{"formula": "NaLi2IrCl8", "sg": "P-1", "xc": "r2SCAN+rVV10", "electron density of states mass [m_e]": 7.2, "effective density of conduction states at 300 K [per cm³]": 4.8e+20, "distance to the next conduction band of its spin [eV]": 0.13, "hole mass [m_e]": 6.2, "hole density of states mass [m_e]": 8.2, "effective density of valence states at 300 K [per cm³]": 5.9e+20}
{"formula": "PbMg3(CO3)4", "sg": "R32", "xc": "DFT-r2SCAN", "electron density of states mass [m_e]": 5.8, "effective density of conduction states at 300 K [per cm³]": 3.5e+20, "distance to the next conduction band [eV]": 0.00, "hole mass [m_e]": 3.8, "hole density of states mass [m_e]": 5.9, "effective density of valence states at 300 K [per cm³]": 3.6e+20}
{"formula": "Tl3ZnBr5", "sg": "I4/mcm", "xc": "r2SCAN+rVV10", "electron density of states mass [m_e]": 1.2, "effective density of conduction states at 300 K [per cm³]": 3.4e+19, "distance to the next conduction band [eV]": 0.20, "hole mass [m_e]": 1.7, "hole density of states mass [m_e]": 6.3, "effective density of valence states at 300 K [per cm³]": 4e+20}
{"formula": "Cs6BaF8", "sg": "Fm-3m", "xc": "DFT-r2SCAN", "electron density of states mass [m_e]": 0.58, "effective density of conduction states at 300 K [per cm³]": 1.1e+19, "distance to the next conduction band [eV]": 0.79, "hole mass [m_e]": 2.5, "hole density of states mass [m_e]": 11, "effective density of valence states at 300 K [per cm³]": 8.9e+20}
{"formula": "VOF2", "sg": "C2", "xc": "r2SCAN+U", "electron density of states mass [m_e]": 2.8, "effective density of conduction states at 300 K [per cm³]": 1.2e+20, "distance to the next conduction band of its spin [eV]": 0.57, "distance to the conduction bottom of the other spin [eV]": 0.77, "hole mass [m_e]": 19, "hole density of states mass [m_e]": 13}
{"formula": "CsRb2Br3", "sg": "Immm", "xc": "r2SCAN+rVV10", "electron density of states mass [m_e]": 0.38, "effective density of conduction states at 300 K [per cm³]": 5.9e+18, "distance to the next conduction band [eV]": 1.43, "hole mass [m_e]": 3.1, "hole density of states mass [m_e]": 8.9, "effective density of valence states at 300 K [per cm³]": 6.7e+20}
{"formula": "BaGeF6", "sg": "Fm-3m", "xc": "DFT-r2SCAN", "electron density of states mass [m_e]": 0.64, "effective density of conduction states at 300 K [per cm³]": 1.3e+19, "distance to the next conduction band [eV]": 2.31, "hole mass [m_e]": 15, "hole density of states mass [m_e]": 38, "effective density of valence states at 300 K [per cm³]": 6e+21}
{"formula": "RbSrZnBr5", "sg": "C2/c", "xc": "r2SCAN+rVV10", "electron density of states mass [m_e]": 0.40, "effective density of conduction states at 300 K [per cm³]": 6.5e+18, "distance to the next conduction band [eV]": 0.80, "hole mass [m_e]": 4.1, "hole density of states mass [m_e]": 3.3, "effective density of valence states at 300 K [per cm³]": 1.5e+20}
{"formula": "SrPb2Se3", "sg": "Immm", "xc": "r2SCAN+rVV10", "electron density of states mass [m_e]": 0.65, "effective density of conduction states at 300 K [per cm³]": 1.3e+19, "distance to the next conduction band [eV]": 0.22, "hole mass [m_e]": 0.30, "hole density of states mass [m_e]": 0.49, "effective density of valence states at 300 K [per cm³]": 8.7e+18}
{"formula": "Li2MgTeSe4", "sg": "Imma", "xc": "DFT-r2SCAN", "electron density of states mass [m_e]": 0.40, "effective density of conduction states at 300 K [per cm³]": 6.3e+18, "distance to the next conduction band [eV]": 0.57, "hole mass [m_e]": 0.43, "hole density of states mass [m_e]": 0.81, "effective density of valence states at 300 K [per cm³]": 1.8e+19}
{"formula": "CsTlFeBr4", "sg": "P2_1/m", "xc": "r2SCAN+U+rVV10", "electron density of states mass [m_e]": 16, "effective density of conduction states at 300 K [per cm³]": 1.6e+21, "distance to the next conduction band of its spin [eV]": 0.00, "hole mass [m_e]": 37, "hole density of states mass [m_e]": 12, "effective density of valence states at 300 K [per cm³]": 1e+21}
{"formula": "K4Ce3S8", "sg": "R-3m", "xc": "r2SCAN+rVV10", "electron density of states mass [m_e]": 37, "effective density of conduction states at 300 K [per cm³]": 5.7e+21, "distance to the next conduction band [eV]": 0.00, "hole mass [m_e]": 3.0, "hole density of states mass [m_e]": 7.5, "effective density of valence states at 300 K [per cm³]": 5.1e+20}
{"formula": "PbY6O12", "sg": "P-1", "xc": "DFT-r2SCAN", "electron density of states mass [m_e]": 2.4, "effective density of conduction states at 300 K [per cm³]": 9.6e+19, "distance to the next conduction band of its spin [eV]": 0.17, "distance to the conduction bottom of the other spin [eV]": 0.31, "hole mass [m_e]": 3.4, "hole density of states mass [m_e]": 3.9}
{"formula": "Ho2SiO4S", "sg": "Pbcm", "xc": "DFT-r2SCAN", "electron density of states mass [m_e]": 0.69, "effective density of conduction states at 300 K [per cm³]": 1.4e+19, "distance to the next conduction band [eV]": 0.17, "hole mass [m_e]": 0.87, "hole density of states mass [m_e]": 3.4, "effective density of valence states at 300 K [per cm³]": 1.6e+20}
{"formula": "CaZn3O4", "sg": "Amm2", "xc": "DFT-r2SCAN", "electron density of states mass [m_e]": 0.26, "effective density of conduction states at 300 K [per cm³]": 3.3e+18, "distance to the next conduction band [eV]": 3.82, "hole mass [m_e]": 2.3, "hole density of states mass [m_e]": 3.7, "effective density of valence states at 300 K [per cm³]": 1.8e+20}
{"formula": "C15H13N5O", "sg": "P-1", "xc": "r2SCAN+rVV10", "electron density of states mass [m_e]": 10, "effective density of conduction states at 300 K [per cm³]": 8.2e+20, "distance to the next conduction band [eV]": 0.02, "hole mass [m_e]": 20, "hole density of states mass [m_e]": 11, "effective density of valence states at 300 K [per cm³]": 8.6e+20}